Computed values

According to r²SCAN, a scandium–carbon defect pair ($\mathrm{Sc_{Si}}$–$\mathrm{C_{i}}$) in 4H-silicon carbide (at a cubic (k) Si lattice site, total spin moment 0 μB in the +1 charge state and 1 μB in the 0 charge state) (remark: from an extrapolated curve; such barriers missed their lab check, and real ones can be far lower) has a classical capture barrier from the configuration-coordinate curves (electron capture at charge +1) of 0.30 eV.
At the HSE level, a barium–tantalum defect pair ($\mathrm{Ba_{Hf}}$–$\mathrm{Ta_{Hf}}$) in monoclinic hafnium oxide (space group P2$_1$/c, #14) (spin state with total moment 1 μB for defect charge +2 and 0 μB for defect charge +1) (remark: from an extrapolated curve; such barriers missed their lab check, and real ones can be far lower) shows a classical capture barrier from the configuration-coordinate curves (electron capture at charge +2) of 1.78 eV.
According to HSE, a hafnium vacancy ($\mathrm{V_{Hf}}$) in HZO (HfZrO$_4$) (space group Pc, #7) (spin state with total moment 0 μB for defect charge 0 and 1 μB for defect charge -1) (remark: the same atoms are lower as another defect; a lower electronic state was found; the carrier changes its orbital on the way; one vibration describes it poorly; from an extrapolated curve; such barriers missed their lab check, and real ones can be far lower) has a classical capture barrier from the configuration-coordinate curves (electron capture at charge 0) of 0.02 eV.
At the r²SCAN level, Bi on Si's site next to C on Si's site in diamond cubic Si (space group Fd-3m) (net spin 1 μB at charge 0 and 0 μB at charge -1) (remark: from an extrapolated curve; such barriers missed their lab check, and real ones can be far lower) shows a classical capture barrier from the configuration-coordinate curves (hole capture at charge -1) of 0.79 eV.
At the HISS level, a calcium–vacancy defect pair ($\mathrm{Ca_{Ga}}$–$\mathrm{V_{O}}$) in β-gallium oxide (with the Ga site 4-coordinated by O (⟨d⟩ = 1.84 Å) and the O site 3-coordinated by Ga (⟨d⟩ = 1.91 Å), net spin moment 2 μ_B at q = +3, 1 μ_B at q = +2) (remark: from an extrapolated curve; such barriers missed their lab check, and real ones can be far lower) shows a classical capture barrier from the configuration-coordinate curves (electron capture at charge +3) of 1.36 eV.